When ordered Mg0.25Cd0.75S (Pmn21) is calculated with HSE, the cell volume per atom is 24.7 Å³/atom. When SrLuCuS3 (Cmcm) is calculated with derived from a search for surface states (r²SCAN+rVV10) (remark: may differ on a face or cut of like energy), the surface-to-bulk band gap ratio (semilocal DFT) is 100 %. We ran r²SCAN on LiIr4Al3 (I4/mmm) and found that its formation energy per atom is -0.89 eV atom⁻¹. We ran r²SCAN+rVV10 on HgTeSe2 (C2/m) and found that its theoretical Eg (direct) is 0.79 eV. When BaCu (P63/mmc) is calculated with rev-vdW-DF2, the E_exf is 34.99 meV/Å². We ran r²SCAN+rVV10 on CdGeO3 ilmenite and found that its formation energy per atom is -1.70 eV atom⁻¹. When CdZn4Te4S (I-4) is calculated with r²SCAN+rVV10, the cell volume per atom is 27.2 Å³/atom. When Sc2Ge2O7 (P21/c) is calculated with a search for hops corrected in HSE06 (with a learned potential, which alone relaxed some or all structures) (remark: here with no correction for the supercell's size), the HSE06 diffusion barrier for interstitial copper along the most favourable path is 0.953 eV.